crystal; space group; system; method; remark; result
orthorhombic MnSn4; #69; neutral O at an interstitial site, 30-atom simulation cell; optPBE-vdW; -; "average DOS within approximately ±0.4 eV of the Fermi level 0.627 states/eV per atom; total spin magnetic moment of the cell 0.075 Bohr magnetons; largest local spin magnetic moment μ_spin 2.971 Bohr magnetons"
hexagonal Nb2WAlC2; #186; neutral antisite Al on the W sublattice, 48-atom simulation cell; OFR2; -; average DOS within approximately ±0.4 eV of the Fermi level 0.364 states/eV per atom
orthorhombic CaRuGa2; #62; (100)-oriented surface, d_slab = 11.0 Å; PET-OMAD-S (machine-learned potential); -; E_surf 1.3 J/m²
PdTe; R3m; Bi substituting for Te, 16.7% Bi; SCAN; -; average DOS within approximately ±0.4 eV of the Fermi level 0.381 states/eV per atom
tetragonal BaSr3Sb2O; #107; -; DFT (LDA); -; average electron effective mass 0.15 m_e
tetragonal IrAuSn4; #123; -; DFT-PBEsol; -; bulk modulus B0 98 GPa
MoAgCl6; R-3; -; PBEsol+SOC; -; "average DOS within approximately ±0.4 eV of the Fermi level 0.500 states/eV per atom; largest local spin magnetic moment μ_spin 0.880 Bohr magnetons; magnitude of the largest atomic orbital magnetic moment 0.111 Bohr magnetons"
VNi2Ga; I4/mmm; (100) surface, 5.9 Å film; DFT-r2SCAN; doubtful: it includes the strain energy of another functional's geometry; E_surf 2.1 J/m²
monoclinic MgCd2O3; #9; (010)-oriented surface, d_slab = 10.4 Å; DFT-HSE06; -; electron affinity χ 4.0 eV
tetragonal SrMnSb2; #129; (101)-oriented surface, d_slab = 4.1 Å; HSEsol; not the ground state; "average DOS within approximately ±0.2 eV of the Fermi level 0.340 states/eV per atom; DOS spin polarization near EF -68.74 %; largest local spin magnetic moment μ_spin 4.404 Bohr magnetons"
rhombohedral Zr3O2; #167; (10-11)-oriented surface, d_slab = 6.9 Å; MS-PBEl; -; E_vac − EF 2.8 eV
Sc6Al2N; Fm-3m; -; r²SCAN+SOC; -; cell volume per atom 19 Å³/atom
tetragonal CaFeC; #129; -; DFT-PBEsol; -; formation enthalpy -0.2 eV per atom
Mg2Ge2PAs3; C2; -; DFT-HSE06; -; cell volume per atom 24 Å³/atom
monoclinic RbHS; #11; (010)-oriented surface, d_slab = 20.2 Å; r²SCAN+D3(BJ); -; ionization energy 4.9 eV
K2Au2ZrTe4; C222; -; DFT-HSE06; -; "G_VRH 8.70 GPa; Hill-averaged Young's modulus 23.16 GPa; Poisson's ratio νH in the Hill approximation 0.331; longitudinal sound velocity vl (polycrystalline) 2.405 km/s; aggregate shear-wave velocity VS 1.209 km/s; elastic Debye temperature θD 125.5 K"